DFT results

G0W0@r²SCAN run on Br2 F1 La2 N1 [Ibam], gap: G0W0, wavelength: 589, thickness: 500 finished: calculated band gap by G0W0 to which the spectrum is moved = 4.70 eV